Calculated properties

Compound, Space group, Case, Theory, Remark, Result
"fluorinated rutile SnO2(110), with 9.3 F per nm²", -, "top Sn atom (originally bonded to 5 O and 1 F) carrying 4 CH3 (the surface has 4 F fewer), 1.29 nm² cell", r2SCAN+rVV10, a state may be metastable; sensitive to the slab's thickness, Bader charge of the Sn atom 1.61 e; total Bader charge of the ligands -1.43 e; outward displacement of the Sn atom 4.05 Å; number of the Sn atom's remaining bonds to the surface 0.0
zinc-blende ZnSe, -, Sn_Zn center, r2SCAN, -, Bader charge of the Sn atom (defect charge +2) 1.34 e; Bader charge of the Sn atom (defect charge +1) 1.07 e; Bader charge of the Sn atom (defect charge 0) 0.91 e
H-covered GaN(0001)-2×2 with N adatoms, -, "neutral Sn atom on Ga's site, 1.05 nm² cell", r2SCAN+rVV10, the polar slab has an unscreened field, Bader charge of the Sn atom (in the top atomic layer (a covered site)) 1.89 e; Bader charge of the Sn atom (in the top atomic layer (a site that bears an adatom)) 1.52 e; Bader charge of the Sn atom (in the fifth atomic layer) 2.00 e
SnF4(001) facet, -, "top Sn atom (originally bonded to 6 F) carrying 1 NMe2 (the surface has 1 F fewer), 1.65 nm² cell", r2SCAN+rVV10, -, Bader charge of the Sn atom 2.61 e; total Bader charge of the ligands -0.28 e; outward displacement of the Sn atom 0.13 Å; length of the Sn atom's shortest bond to the surface 2.07 Å; number of the Sn atom's remaining bonds to the surface 4
CuAu-ordered Ga0.5Al0.5As, -, "Sn_Ga center, an ordered alloy", r2SCAN, -, Bader charge of the Sn atom (defect charge +1) 0.87 e
orthorhombic Ta3N5, -, "Sn_Ta center, on the 8f site with 6 N neighbours at a mean 2.09 Å", r2SCAN, -, Bader charge of the Sn atom (defect charge +3) 2.29 e; Bader charge of the Sn atom (defect charge -1) 2.31 e
wurtzite CdSe, P63mc, Sn_Cd center, r2SCAN+rVV10, this charge state isn't settled, Bader charge of the Sn atom (defect charge +2) 1.35 e; Bader charge of the Sn atom (defect charge 0) 0.94 e
cubic AlAs, -, Sn_As center, r2SCAN, -, Bader charge of the Sn atom (defect charge +2) -0.97 e; Bader charge of the Sn atom (defect charge 0) -1.76 e; Bader charge of the Sn atom (defect charge -1) -2.18 e
ordered InAs0.25P0.75, P-43m, "Sn_P center, an ordered alloy", r2SCAN+rVV10, -, Bader charge of the Sn atom (defect charge +1) -0.16 e; Bader charge of the Sn atom (defect charge 0) -0.26 e; Bader charge of the Sn atom (defect charge -1) -0.34 e
wurtzite AlN, P63mc, Sn on Al's site, r2SCAN, -, Bader charge of the Sn atom (defect charge +1) 2.06 e; Bader charge of the Sn atom (defect charge -1) 1.06 e
hexagonal InN, -, Sn_In center, r2SCAN, -, Bader charge of the Sn atom (defect charge +1) 2.00 e
Al7BN8, Cm, "Sn on B's site, an ordered alloy", r2SCAN, -, Bader charge of the Sn atom (defect charge +1) 2.07 e; Bader charge of the Sn atom (defect charge -1) 1.05 e
alpha-quartz GeO2, P3121, Sn on Ge's site, r2SCAN, -, Bader charge of the Sn atom (defect charge 0) 2.53 e
rhombohedral AlLaO3, -, Sn_Al center, r2SCAN, -, Bader charge of the Sn atom (defect charge +1) 2.62 e
zinc-blende InSb, F-43m, Sn on Sb's site, r2SCAN+rVV10, -, Bader charge of the Sn atom (defect charge 0) -0.21 e; Bader charge of the Sn atom (defect charge -1) -0.24 e
rhombohedral Sb2Te3, R-3m, "Sn_Te center, on the 6c site with 3 Sb neighbours at a mean 3.00 Å", r2SCAN+rVV10, -, Bader charge of the Sn atom (defect charge -2) 0.22 e